Calculated properties

r²SCAN predicts that Au1 P1 Sr2 (space group No. 166) has a directionally averaged hole effective mass (harmonic mean) of 0.722 m_e.
GGA-PBEsol gives As1 Bi1 Mg1 O4 (space group No. 8) a directionally averaged hole effective mass (harmonic mean) of 2.986 m_e and a maximum phonon frequency at Γ (simulation cell) of 650.7 1/cm.
r²SCAN predicts that KNa4CuO2Se (space group P4/mmm) has a directionally averaged hole effective mass (harmonic mean) of 2.102 m_e.
AK13 gives aluminum orthovanadate (space group No. 227) a directionally averaged hole effective mass (harmonic mean) of 1.701 m_e.
GGA-PBEsol predicts that Ca1 Mg1 S2 (space group No. 123) has a directionally averaged hole effective mass (harmonic mean) of 0.441 m_e, a polycrystalline shear modulus in the Voigt-Reuss-Hill approximation of 45.72 GPa, an E_Hill of 112.0 GPa, an elastic constant C11 of 127.1 GPa and an elastic constant C12 of 46.76 GPa.
vdW-DF-C09 predicts that Ba2 C1 I2 N2 (space group No. 12) has a directionally averaged hole effective mass (harmonic mean) of 1.087 m_e.
GGA-PBEsol gives GeTiN2O (space group I4mm) a directionally averaged hole effective mass (harmonic mean) of 0.649 m_e.
GGA-PBEsol gives Br3 Cl1 Ge1 Tl2 (space group No. 71) a directionally averaged hole effective mass (harmonic mean) of 0.119 m_e.